Simulation summary

Calculations on LiTi3P4 (space group R-3m) with PBEsol yield a resistivity at 300 K of a square wire 8 nm wide of 73.3 μΩ cm.
With PBEsol, we obtain for ScNbH4 (space group P4/mmm) a resistivity at 300 K of a square wire 8 nm wide of 40.3 μΩ cm and a product of density and phonon-limited resistivity at 300 K of 101.4 μΩ cm g/cm³.
Calculations on LiBaSn$_3$ (space group I4mm) with PBEsol yield a resistivity at 300 K of a square wire 8 nm wide of 34.8 μΩ cm.
Calculations on BaGe2 (space group P-3m1) with PBEsol yield a resistivity at 300 K of a square wire 8 nm wide of 94.4 μΩ cm.
With PBEsol, we obtain for Pt2Zn (space group I4/mmm) a resistivity at 300 K of a square wire 8 nm wide of 8.7 μΩ cm.
With PBEsol, we obtain for PdPtCd$_2$ (space group P4/mmm) a resistivity at 300 K of a square wire 8 nm wide of 14.2 μΩ cm.
With PBEsol, we obtain for LiAu5 (space group P-62m) a resistivity at 300 K of a square wire 8 nm wide of 14.6 μΩ cm.
Calculations on Ti2CO (space group R-3m) with PBEsol yield a resistivity at 300 K of a square wire 8 nm wide of 18.0 μΩ cm and a product of density and phonon-limited resistivity at 300 K of 69.2 μΩ cm g/cm³.